We ran r²SCAN on hydrogen interstitial (H_i) in a-In-Ga-Zn-O with In:Ga:Zn = 10:1:1 (model 3 (177 atoms/cell), Fermi level at E_C, reservoir ½H2) (remark: a learned potential made the glass; not checked against measurements; the trap may ionise in a larger cell) and found that its lowest formation energy over all sites for a hydroxyl next to two trapped electrons at charge -1 is 0.81 eV.

When V_O in a-In-Zn-O (In:Zn = 1:2) (model 3 (156 atoms/cell), Fermi level at E_C, reservoir ½O2) is calculated with HSE06 (relaxed in HSE06) (remark: a learned potential made the glass; not checked against measurements), the min. E_f over sites (charge state +2) is 1.39 eV and the min. E_f over sites (charge state 0) is 1.96 eV.